Calculated properties

| Crystal | Space group | Case | Theory | Remark | Result | expt. |
|---|---|---|---|---|---|---|
| magnesium boron nitride | #123 | neutral boron vacancy defect, 56-atom cell | DFT-HSE06 | doubtful | calculated widest gap in the density of states around EF 0.829 eV | - |
| Hf3Nb2C3N2 | I4/mmm | - | DFT-PBEsol | - | enthalpy of formation -1.22 eV atom⁻¹ | - |
| Ta-Mo compound Ta5Mo2 | #166 | (0001) facet, 6.5 Å film | DFT-r2SCAN | - | work function Φ 3.64 eV | - |
| Ta-W-Mo compound Ta3W2Mo3 | #71 | - | DFT-r2SCAN | - | N(E) within ~0.2 eV of EF 0.448 states/eV per atom | - |
| Co2PtNi8 | C2/m | - | DFT-PBEsol | - | calculated band gap 0.00 eV | - |
| chalcopyrite magnesium silicon phosphide | - | magnesium-site zirconium, 1 in 10 | DFT-HSE06 | - | calculated widest gap in the density of states around EF 1.307 eV; calculated E_LUMO − E_HOMO 0.290 eV; total spin moment ms of the cell 2 μ_B; largest atomic spin magnetic moment 0.942 μ_B | undoped MgSiP2 (chalcopyrite, I-42d): band gap = 2.03 eV |
| ordered In0.5Al0.5N | #25 | indium-site scandium (site 1 of 2), 1 in 12 | DFT-PBEsol | - | ΔE_sub -3.63 eV | - |
| Au-Cu-Li-Zn compound Au4Cu2Li2Zn | #12 | - | r2SCAN+SOC | - | enthalpy of formation -0.29 eV atom⁻¹ | - |
| MgZn2S2Se | Cm | In substituting for Mg, 1 in 6 | DFT-r2SCAN | - | cell parameter a 13.07 Å; unit cell dimension b 3.952 Å; lattice parameter c 5.629 Å; mean dopant-site bond length (CN = 4) 2.671 Å; relative change in mean atomic volume 1.625 % | - |
| Co-Ni-In compound CoNi3In12 | #38 | - | DFT-r2SCAN | - | volume 21.0 Å³ per atom | - |
| Hf-Zr compound Hf2Zr7 | #189 | - | DFT-r2SCAN | - | cell parameter a 8.737 Å; lattice parameter c 3.146 Å; density ρ 7.948 g/cm^3; mean nearest-neighbour (NN) spacing 3.004 Å; min. internuclear distance 2.970 Å | - |
| Zr-Sc-Co-Bi compound Zr2Sc4CoBi2 | #38 | - | DFT-HSE06 | - | volume 22.1 Å³ per atom | - |
| Al6AsSb5 | Cm | - | DFT-r2SCAN | - | calculated widest gap in the density of states around EF 1.256 eV; calculated E_LUMO − E_HOMO 1.256 eV | - |
| TaRu5Si4 (tantalum ruthenium silicide) | - | (101)-cut slab, about 9 Å thick (on the ordered crystal's own axes), with Ir for the outermost Ru | DFT-PBEsol | - | mean nearest-neighbour (NN) spacing 2.444 Å; thickness t measured between outermost atomic centres 7.605 Å; substituent–host nearest-neighbor distance in the film 2.438 Å | - |
| (100) SmSF surface | #129 | 5.8 Å film | SevenNet-0 (machine-learned potential) | - | γ_surf 0.87 J m-2 | - |
| HfZr2TiO8 | C2/m | neutral Ti-on-Zr antisite, 36-atom cell | DFT-HSE06 | - | calculated widest gap in the density of states around EF 4.222 eV; calculated E_LUMO − E_HOMO 4.222 eV | - |